Computed values

Task: estimate the r2SCAN result for Ge3PbS4 (Pmmm, No. 47).
Answer: calculated band gap 0.0 eV

Q: What does OFR2 give for InGeP (P3m1)?
A: The calculated band gap is 0.0 eV.

Q: What does r2SCAN+D3(BJ) give for ReSe4V (Cm, No. 8) (at 4 GPa)?
A: The calculated band gap is 0.0 eV.

Q: What does HSEsol give for AuPt9Sn2 (P4/mmm, No. 123) (+3% biaxial strain in the (001) plane, other dimensions held)?
A: The calculated band gap is 0.0 eV.

Q: What does GFN1-xTB (tight binding) give for SnGe3Si10 (R3m) (+2% biaxial strain in the (0001) plane, other dimensions held) (remark: doubtful: the gap is so narrow that the bands may be crossed or inverted)?
A: The calculated band gap is 0.1 eV.

Q: What does PBEsol give for AgCo4Nb2W (Pmmm, No. 47) (on the lattice of Nb2WCo4Ni)?
A: The calculated band gap is 0.0 eV.

Q: What does RS-DDH give for HgPbS3SeZn2 (Cm, No. 8)?
A: The calculated band gap is 2.2 eV.

Q: What does LMBJ give for Ba2Cu2SeTe2 (C2/m, No. 12)?
A: The calculated band gap is 1.3 eV.

Task: estimate the PBEsol result for Ta3Ni4 (I4/mmm).
Answer: calculated band gap 0.0 eV

Q: What does r2SCAN give for MoClI3 (P63mc) (on the lattice of HfClI3)?
A: The calculated band gap is 1.2 eV.

Q: What does SG4 give for MgPb3Sn2S6 (P3m1) (-1.5% biaxial strain in the (0001) plane, other dimensions held)?
A: The calculated band gap is 0.0 eV.

Q: What does r2SCAN+D3(BJ) give for PtS2Se4Zr2 (P3m1, No. 156)?
A: The calculated band gap is 0.4 eV.

Q: What does evGW0@r2SCAN give for BrINa2 (R-3m, No. 166)?
A: The calculated band gap is 6.1 eV.

Task: estimate the GW (G0W0@PBE) result for As4Si3 (P-43m, No. 215) (-4.5% uniaxial strain along [111], other dimensions held).
Answer: calculated band gap 0.5 eV

Q: What does AM05 give for MoS8Sn2Zr (C2/m, No. 12) (+2.4% uniaxial strain along [100], other dimensions held)?
A: The calculated band gap is 0.0 eV.

Q: What does HSE06 give for AsSbZn (P213, No. 198) (at 1 GPa)?
A: The calculated band gap is 0.0 eV.